Simulation summary

Calculations on a lead-on-cadmium substitution in zincblende CdTe in F$\bar{4}$3m (charge 0, atom: Te with 3 Cd at 2.83 Å and 1 Pb at 3.10 Å, 3.1 Å from the defect) with PBEsol ΔSCF on r2SCAN geometries (remark: such values missed their lab check, which had only other elements) yield a core-level Te 3d binding-energy shift (relative to the perfect crystal) of -0.22 eV.